DFT results

Compound & Case & Theory & Remark & E$_{TS}$ relative to the gas-phase reactant [eV] \\
\hline
splitting of surface-bound H$_2$O into surface-bound OH and one H adatom on Mo(110) with C6H5C2H5 preadsorbed at an areal density of 1.7 nm⁻² & 1.75 nm² cell, PhEt: ethylbenzene & optB88-vdW//rev-vdW-DF2 & the same calculation in rev-vdW-DF2 missed its lab check on clean surfaces' barriers; the search may have missed a lower arrangement of the layer; any barrier to entering the layer is left out & -0.07 \\
dissociation of adsorbed CH$_3$CH$_2$OH to adsorbed CH$_3$CHOH and H on Ir(111) with 3.1 preadsorbed acetylacetonate ligands per nm² & 1.61 nm² cell, acac: acetylacetonate & RPBE//rev-vdW-DF2 & the layer has a lower arrangement that the search missed; the search may have missed a lower arrangement of the layer & 2.17 \\
reaction Rh(Me-amd)(CO)2* → Rh(Me-amd)(CO)* + CO* on Rh(111) precovered with 10.2 Si per nm² & 1.57 nm² cell, Me-amd: N,N'-dimethylacetamidinate & RPBE//rev-vdW-DF2 & the barrier may be too high, as the path starts above the reactants' lowest state & -0.86 \\
reaction Ru(hfac)2(CO)2* → Ru(CF3C(O)CC(CF3)O)(hfac)(CO)2* + H* on Ru(0001) precovered with 15.7 Zn per nm² & 1.59 nm² cell, hfac: hexafluoroacetylacetonate & RPBE//rev-vdW-DF2 & the barrier may be too high, as the path starts above the reactants' lowest state & 4.83 \\